Calculated properties

LDA run on HfSn2S2Se4 in P3m1, no. 156 (remark: doubtful: it includes the strain energy of another functional's geometry) finished: energy of formation = -0.7 eV/atom
MACE-MPA-0 (machine-learned potential) run on RbNa2H3 in Immm finished: energy of formation = -0.2 eV/atom